* a single Re adatom on Co(0001): RPBE distance to the nearest Co atom (at its lowest site) 2.23 Å, height above the clean surface's outermost atom (at its lowest site) 1.65 Å, Bader charge (at its lowest site) -0.02 e, magnitude of its Hirshfeld spin moment (at its lowest site) 0.16 μB
* bare Ir(111) substrate, ordered monolayer of the phosphonic acid C11H25O4P (R-PO(OH)2 → RPO3H* + ½ H2, R = 11-hydroxyundecyl), grafting density 5.24 molecules/nm², 1 per simulation cell: r2SCAN+rVV10 on rev-vdW-DF2 geometries (remark: not checked against measurements) work function of the uncoated surface 5.64 eV
* gas-phase silylation reaction NbBr5 + SiH2Cl2 → Nb(SiHCl2)Br4 + HBr: ωB97M-V//ωB97X-D3(BJ) Eckart tunneling factor at the highest transition state (100 °C) 1, Eckart tunneling factor at the highest transition state (200 °C) 1, Eckart tunneling factor at the highest transition state (300 °C) 1, Eckart tunneling factor at the highest transition state (400 °C) 1
* GaN(0001), 3/4 OH- and 1/4 H2O-terminated at the surface Ga atoms, reaction O-H* + AlMe3 → O-AlMe2* + CH4 (first ligand exchange), surface supercell of 1.05 nm²: transition-state theory on rev-vdW-DF2//r2SCAN+rVV10 (remark: r2SCAN+rVV10 missed its lab check on barriers; other bonds change too; the polar slab has an unscreened field) log10 of the rate constant of crossing the barrier in s⁻¹ (from the adsorbed state, 100 °C) 9.2, log10 of the rate constant of crossing the barrier in s⁻¹ (from the adsorbed state, 200 °C) 10.0, log10 of the rate constant of crossing the barrier in s⁻¹ (from the adsorbed state, 300 °C) 10.5, log10 of the rate constant of crossing the barrier in s⁻¹ (from the adsorbed state, 400 °C) 10.9
* α-cristobalite SiO2(101) with 4.9 single silanols per nm², band of the Si-O stretch of OH bonded to Si (2 modes per cell) at the reacting site after the step O-MoCl4* + H2O → O-MoCl3(OH)* + HCl (earlier: MoCl5 binds at O-H and loses Cl as HCl), 1.6 nm² cell: rev-vdW-DF2 (remark: the product may have lower forms) mean length of the stretching bonds 1.644 Å
* the transition state of the gas-phase abstraction Cu(Me-amd) + OH → Cu(CH3NC(CH2)NCH3) + H2O, doublet path; Me-amd: N,N'-dimethylacetamidinate: ωB97X-D3(BJ) magnitude of the imaginary frequency 1071 cm-1, Cu-O distance (additional bond between the two reactants) 2.03 Å, Cu-O Mayer bond order (additional bond between the two reactants) 0.43, total Hirshfeld charge on the first reactant's atoms 0.21 e, net spin population on the first reactant's atoms 1.00
* wurtzite AlN (P6_3mc), nitrogen self-interstitial adjacent to a scandium substitutional on aluminum, charge +1, spin 1, about Cs symmetry, nucleus: Al with 4 N at 1.86 to 1.90 Å, 4.34 Å from the atom with the most spin, mean of 2 alike: r2SCAN on HSE06 geometries (remark: the isotropic part lacks core polarization) isotropic ²⁷Al hyperfine coupling a 3.90 MHz, axial ²⁷Al hyperfine coupling b (A∥ = a + 2b) 0.58 MHz
* a-HfO2 (6.7 F/nm²), surface Hf atom (bonded to 5 F and O, and to O of the adsorbate; 1.8 Å below the adsorbate-free surface's top heavy atom) beside intact adsorbed H2O2, 0.84 nm⁻² coverage: r2SCAN ΔSCF on r2SCAN+rVV10 geometries (remark: its lab check passed, but had no case like this; one small patch, and a learned potential made the glass; the surface is metastable, as it has a lower form; its calibration, in a metal, may not carry over; a bond of the surface opens; less sure for a transition metal in a compound) core-level Hf 4f7/2 binding energy (from the vacuum level of the adsorbate-free surface, calibrated to one measured line) 23.33 eV